Calculated properties

## rutile GeO2 (P42/mnm)
r²SCAN results
average volume of germanium atoms by Bader partitioning: 6.0 Å^3
average volume of oxygen atoms by Bader partitioning: 11.0 Å^3

## YInAl (P-6m2, No. 187)
r²SCAN results
average volume of yttrium atoms by Bader partitioning: 17.5 Å^3
average volume of indium atoms by Bader partitioning: 31.6 Å^3
average volume of aluminum atoms by Bader partitioning: 19.8 Å^3

## Hf4Fe2Bi5 (P2/m)
r2SCAN+rVV10 results
average volume of hafnium atoms by Bader partitioning: 16.7 Å^3
average volume of iron atoms by Bader partitioning: 15.8 Å^3
average volume of bismuth atoms by Bader partitioning: 39.8 Å^3

## Mn3GeO6 (R3)
r2SCAN+U results
average volume of manganese atoms by Bader partitioning: 8.8 Å^3
average volume of germanium atoms by Bader partitioning: 6.2 Å^3
average volume of oxygen atoms by Bader partitioning: 11.9 Å^3

## Sr₃Ag₃Sn₈ (C2/m, No. 12)
r²SCAN results
average volume of strontium atoms by Bader partitioning: 20.6 Å^3
average volume of silver atoms by Bader partitioning: 24.6 Å^3
average volume of tin atoms by Bader partitioning: 30.6 Å^3

## C₈H₁₀N₈O₄Zn₂ (C2/c, No. 15)
r2SCAN+rVV10 results
average volume of zinc atoms by Bader partitioning: 11.3 Å^3
average volume of carbon atoms by Bader partitioning: 6.9 Å^3
average volume of oxygen atoms by Bader partitioning: 16.8 Å^3
average volume of nitrogen atoms by Bader partitioning: 14.8 Å^3
average volume of hydrogen atoms by Bader partitioning: 5.2 Å^3

## Sn₃Sb₄ (P-43m, No. 215)
r2SCAN+rVV10 results
average volume of tin atoms by Bader partitioning: 31.0 Å^3
average volume of antimony atoms by Bader partitioning: 36.7 Å^3

## ZrCo₂Zn (P4/mmm, No. 123)
r²SCAN results
average volume of zirconium atoms by Bader partitioning: 12.9 Å^3
average volume of cobalt atoms by Bader partitioning: 14.4 Å^3
average volume of zinc atoms by Bader partitioning: 13.5 Å^3

## Mg₅Zr₇ (Cm, No. 8)
r²SCAN results
average volume of magnesium atoms by Bader partitioning: 12.5 Å^3
average volume of zirconium atoms by Bader partitioning: 30.2 Å^3

## TaNbIr2 (P4/mmm)
r²SCAN results
average volume of tantalum atoms by Bader partitioning: 12.9 Å^3
average volume of niobium atoms by Bader partitioning: 12.5 Å^3
average volume of iridium atoms by Bader partitioning: 18.9 Å^3

## CaLaTi₂O₆ (Pc, No. 7)
r2SCAN+U results
average volume of calcium atoms by Bader partitioning: 11.7 Å^3
average volume of lanthanum atoms by Bader partitioning: 17.3 Å^3
average volume of titanium atoms by Bader partitioning: 7.2 Å^3
average volume of oxygen atoms by Bader partitioning: 12.6 Å^3

## VSe₄Br (C2/c, No. 15)
r2SCAN+rVV10 results
average volume of vanadium atoms by Bader partitioning: 9.1 Å^3
average volume of selenium atoms by Bader partitioning: 25.8 Å^3
average volume of bromine atoms by Bader partitioning: 31.3 Å^3

## C₁₃H₉F₄I₂NOS (P2₁, No. 4)
r2SCAN+rVV10 results
average volume of carbon atoms by Bader partitioning: 10.2 Å^3
average volume of hydrogen atoms by Bader partitioning: 6.2 Å^3
average volume of oxygen atoms by Bader partitioning: 17.2 Å^3
average volume of nitrogen atoms by Bader partitioning: 16.8 Å^3
average volume of sulfur atoms by Bader partitioning: 15.2 Å^3
average volume of iodine atoms by Bader partitioning: 43.1 Å^3

## Pt₂TaAl (P4/mmm, No. 123)
r²SCAN results
average volume of platinum atoms by Bader partitioning: 21.2 Å^3
average volume of tantalum atoms by Bader partitioning: 13.8 Å^3
average volume of aluminum atoms by Bader partitioning: 4.7 Å^3

## CHKN₄O (P2₁/c, No. 14)
r2SCAN+rVV10 results
average volume of potassium atoms by Bader partitioning: 20.1 Å^3
average volume of carbon atoms by Bader partitioning: 4.6 Å^3
average volume of oxygen atoms by Bader partitioning: 18.3 Å^3
average volume of nitrogen atoms by Bader partitioning: 13.2 Å^3
average volume of hydrogen atoms by Bader partitioning: 2.1 Å^3

## Dy2MoO6 (C2/c)
r²SCAN results
average volume of dysprosium atoms by Bader partitioning: 13.1 Å^3
average volume of molybdenum atoms by Bader partitioning: 9.3 Å^3
average volume of oxygen atoms by Bader partitioning: 13.1 Å^3